DFT results

Formula & Space group & System & Method & Remark & Result \\
\hline
SrY4In5 & P4/mmm & - & MACE-MPA-0 (machine-learned potential) & - & volume 28.1 Å³ per atom \\
CaCu2O2 & I41/amd & - & HSE06 & - & computed band gap 2.85 eV \\
L12 TiPt3 & Pm-3m & - & PBEsol & - & computed band gap 0.00 eV \\
A15 V₃Ge & - & molybdenum-for-germanium substitution, substitution level 1/8 & r²SCAN & - & density of states within about 0.4 eV of the Fermi level 1.060 states/eV per atom \\
LaYRuCu & F-43m, #216 & (1 1 0) surface plane, 12.2 Å slab & HSE06 & - & work function 2.95 eV \\
BaHfS3 & R-3c & La substituting for Ba, 1 in 6 & r²SCAN & - & lattice constant a 7.069 Å; lattice constant c 16.89 Å; mean distance from the doped site to its 9 nearest neighbours 3.222 Å; change in volume per atom -1.323 % \\
RhSn₂ & I4/mcm, #140 & (1 0 1) surface plane, 8.5 Å slab & r2SCAN+SOC & - & work function 4.48 eV \\
ordered InGaS₂.₅Se₀.₅ & C2, #5 & - & r²SCAN & - & lattice constant a 11.19 Å; lattice constant b 6.435 Å; lattice constant c 6.922 Å \\
CrPd₂Au & P4/mmm, #123 & copper-for-gold substitution, substitution level 1/8 & PBEsol & - & substitution energy 0.20 eV \\
Zn₂OS & I-42d, #122 & (1 1 0) surface plane, 5.2 Å slab & rMS-RPBEl & doubtful: it includes the strain energy of another functional's geometry & surface energy 0.45 J/m² \\
ordered Hf₀.₂₅Zr₀.₇₅S₂ & P2/m, #10 & - & LDA & - & computed band gap 0.75 eV \\
Mn₄Ir₃PtSn₄ & P-43m, #215 & - & PBEsol & not the ground state & volume 18.7 Å³ per atom \\